Calculated properties

Task: estimate the r2SCAN+U result for ZrVO₄ (P2₁/c, monoclinic).
Answer: c-axis hole mass mh,c 6.1 m_e and hole effective mass along b 8.4 m_e

Q: What does r2SCAN meta-GGA give for HfZrMnRh (P4mm, tetragonal)?
A: The average volume per atom is 16.5 A^3/atom.